gas-phase dissociation MnCp(CO)(OH2)⁺ → MnCp(OH2)⁺ + CO; ωB97M-V//ωB97X-D3(BJ) (remark: not checked against measurements); ΔE_diss(0 K): 0.46 eV
gas-phase dissociation Si(OMe)3(Me-amd)⁻ → Si(OMe)2(Me-amd)⁻ (rearranged) + OCH3, Me-amd: N,N'-dimethylacetamidinato; ωB97M-V//ωB97X-D3(BJ) (remark: not checked against measurements; the ion is at best metastable; a dipole-bound anion wouldn't show in this basis); ΔE_diss(0 K): 3.23 eV
the gas-phase dissociation PdCl2(tmeda)⁻ → PdCl2⁻ + tmeda, tmeda: tetramethylethylenediamine; ωB97M-V//ωB97X-D3(BJ) (remark: not checked against measurements); ΔE_diss(0 K): 0.40 eV
the gas-phase dissociation ScCp2(SiH3)⁻ → ScCp2⁻ + SiH3; ωB97M-V//ωB97X-D3(BJ) (remark: not checked against measurements; a ground state's spin is unsure); ΔE_diss(0 K): 3.38 eV
gas-phase dissociation Sb(SiMe3)Cl2⁻ → SbCl2⁻ + SiMe3; ωB97M-V//ωB97X-D3(BJ) (remark: not checked against measurements; a ground state's spin is unsure); ΔE_diss(0 K): 2.50 eV
gas-phase dissociation BMe2(CH2Ph)⁻ (rearranged) → BMe2 + CH2Ph⁻; ωB97M-V//ωB97X-D3(BJ) (remark: not checked against measurements; the ion is at best metastable); ΔE_diss(0 K): 2.65 eV
gas-phase dissociation Mn(OH)(hfac)⁺ → Mn(OH) + hfac⁺ (rearranged), hfac: hexafluoroacetylacetonato; ωB97M-V//ωB97X-D3(BJ) (remark: not checked against measurements); ΔE_diss(0 K): 6.00 eV
gas-phase dissociation VO(OEt)3⁻ → VO(OEt)2⁻ + OEt; ωB97M-V//ωB97X-D3(BJ) (remark: not checked against measurements; a structure keeps a stray imaginary mode); ΔE_diss(0 K): 3.73 eV
gas-phase dissociation YH(tBu)2⁺ (rearranged) → Y(tBu)2⁺ (rearranged) + H; ωB97M-V//ωB97X-D3(BJ) (remark: not checked against measurements); ΔE_diss(0 K): 1.50 eV
gas-phase dissociation Ti(NHMe)(NMe2)3⁺ → Ti(NMe2)3 + NHMe⁺ (rearranged); ωB97M-V//ωB97X-D3(BJ) (remark: not checked against measurements); ΔE_diss(0 K): 2.58 eV
gas-phase dissociation WHEt5⁺ (rearranged) → WHEt4⁺ (rearranged) + C2H5; ωB97M-V//ωB97X-D3(BJ) (remark: not checked against measurements; a ground state's spin is unsure); ΔE_diss(0 K): 2.24 eV
gas-phase dissociation Cr(CO)4(NCMe)⁺ → Cr(CO)3(NCMe) + CO⁺, NCMe: acetonitrile; ωB97M-V//ωB97X-D3(BJ) (remark: not checked against measurements; far from the other functionals; the double hybrid and the other functionals disagree; a ground state's spin is unsure); ΔE_diss(0 K): 9.18 eV